Simulation summary

Crystal, Symmetry, Theory, Remark, Result
TiV2C (titanium vanadium carbide), Cmcm, SevenNet-l3i5 (machine-learned potential), doubtful: it relaxed to a cell whose proportions differ from the given one's by over 8%, Voigt–Reuss–Hill shear modulus 71.69 GPa; Hill-averaged Young's modulus 193.4 GPa; Poisson's ratio (Voigt–Reuss–Hill average) 0.349; longitudinal acoustic velocity (polycrystalline average) 7.250 km s⁻¹; v_t (polycrystal) 3.493 km s⁻¹; Θ_D (elastic) 519.0 K
Se1 Si1 Y2, P4/mmm, PET-OMat-S (machine-learned potential), -, Voigt–Reuss–Hill shear modulus 38.91 GPa; Hill-averaged Young's modulus 98.65 GPa; C11 110.3 GPa; C12 80.25 GPa; C13 18.02 GPa; C33 183.9 GPa
ordered AgGaSe0.5S0.5Te, C2, SevenNet-l3i5 (machine-learned potential), -, Voigt–Reuss–Hill shear modulus 13.66 GPa; Hill-averaged Young's modulus 37.09 GPa; highest Gamma-point phonon wavenumber of the calculated cell 291.1 cm^-1; mixing energy relative to AgGaSeTe and AgGaSTe in the I212121 structure -1.742 meV per atom; Poisson's ratio (Voigt–Reuss–Hill average) 0.357; longitudinal acoustic velocity (polycrystalline average) 3.373 km s⁻¹
Cd4SSe2Te, P4/mmm, SevenNet-l3i5 (machine-learned potential), -, Voigt–Reuss–Hill shear modulus 25.00 GPa; Hill-averaged Young's modulus 65.77 GPa; C11 91.83 GPa; C12 45.33 GPa; C13 40.15 GPa; C33 100.0 GPa
MgTlBi intermetallic, F-43m, LDA, -, Voigt–Reuss–Hill shear modulus 18.06 GPa; Hill-averaged Young's modulus 47.37 GPa; C11 81.27 GPa; C12 22.21 GPa; C44 12.84 GPa
Ba1 Na1 O6 Sc1 W1, F-43m, vdW-DF2, -, Voigt–Reuss–Hill shear modulus 78.28 GPa; Hill-averaged Young's modulus 198.0 GPa; C11 264.1 GPa; C12 78.23 GPa; C44 69.79 GPa
Sc2YAl2N5, R-3m, PET-MAD-S 1.6 (machine-learned potential), -, Voigt–Reuss–Hill shear modulus 139.9 GPa; Hill-averaged Young's modulus 341.3 GPa; C11 404.2 GPa; C12 123.6 GPa; C13 77.73 GPa; C33 459.8 GPa
HfNbN (hafnium niobium nitride), Pmn21, MACE-MPA-0 (machine-learned potential), -, Voigt–Reuss–Hill shear modulus 103.9 GPa; Hill-averaged Young's modulus 269.0 GPa; Poisson's ratio (Voigt–Reuss–Hill average) 0.294; longitudinal acoustic velocity (polycrystalline average) 5.728 km s⁻¹; v_t (polycrystal) 3.092 km s⁻¹; Θ_D (elastic) 421.0 K
Pd3PtAg4 intermetallic, C222, PET-MAD-S 1.6 (machine-learned potential), -, Voigt–Reuss–Hill shear modulus 44.71 GPa; Hill-averaged Young's modulus 120.5 GPa; highest Gamma-point phonon wavenumber of the calculated cell 196.3 cm^-1; mixing energy relative to PdAg and PtAg in the I41/amd structure -7.202 meV per atom; Poisson's ratio (Voigt–Reuss–Hill average) 0.348; longitudinal acoustic velocity (polycrystalline average) 3.961 km s⁻¹
ordered Mg2Sn0.5Ge0.5O4, P3m1, MACE-MPA-0 (machine-learned potential), -, Voigt–Reuss–Hill shear modulus 38.26 GPa; Hill-averaged Young's modulus 102.1 GPa; C11 140.9 GPa; C12 79.47 GPa; C13 56.32 GPa; C33 285.8 GPa
Cu2ZrAs2 (copper zirconium arsenide), P-3m1, MACE-MPA-0 (machine-learned potential), -, Voigt–Reuss–Hill shear modulus 26.19 GPa; Hill-averaged Young's modulus 72.25 GPa; C11 173.9 GPa; C12 66.44 GPa; C13 62.42 GPa; C33 166.3 GPa
Ca1 Cl3 Sb1 Sr2, P4/mmm, PET-OMAD-S (machine-learned potential), -, Voigt–Reuss–Hill shear modulus 18.72 GPa; Hill-averaged Young's modulus 46.82 GPa; C11 70.44 GPa; C12 7.90 GPa; C13 9.59 GPa; C33 88.05 GPa
ordered LiTe0.5S1.5, Cc, PET-OMAD-S (machine-learned potential), -, Voigt–Reuss–Hill shear modulus 24.28 GPa; Hill-averaged Young's modulus 58.55 GPa; Poisson's ratio (Voigt–Reuss–Hill average) 0.206; longitudinal acoustic velocity (polycrystalline average) 4.338 km s⁻¹; v_t (polycrystal) 2.641 km s⁻¹; Θ_D (elastic) 326.1 K
ordered FeSi0.75Ge0.25, Im-3m, vdW-DF2, -, Voigt–Reuss–Hill shear modulus 54.27 GPa; Hill-averaged Young's modulus 147.7 GPa; highest Gamma-point phonon wavenumber of the calculated cell 323.3 cm^-1; mixing energy relative to FeSi and FeGe in the Pm-3m structure 38.32 meV per atom; Poisson's ratio (Voigt–Reuss–Hill average) 0.360; longitudinal acoustic velocity (polycrystalline average) 6.057 km s⁻¹
Sr4Mg4Si3Ge, Pm, PBEsol, -, Voigt–Reuss–Hill shear modulus 34.98 GPa; Hill-averaged Young's modulus 83.72 GPa; highest Gamma-point phonon wavenumber of the calculated cell 271.5 cm^-1; mixing energy relative to SrMgSi and SrMgGe in the Pnma structure 0.077 meV per atom; Poisson's ratio (Voigt–Reuss–Hill average) 0.197; longitudinal acoustic velocity (polycrystalline average) 5.236 km s⁻¹
Zn2BiS, R-3m, SevenNet-l3i5 (machine-learned potential), -, Voigt–Reuss–Hill shear modulus 9.65 GPa; Hill-averaged Young's modulus 27.32 GPa; C11 72.10 GPa; C12 50.55 GPa; C13 41.06 GPa; C33 80.00 GPa